DFT results

formula	space group	system	functional	calculated electronic band gap [eV]
orthorhombic B2Mn4TaTi	Amm2	+2.4% uniaxial strain parallel to [100]	PBEsol	0.0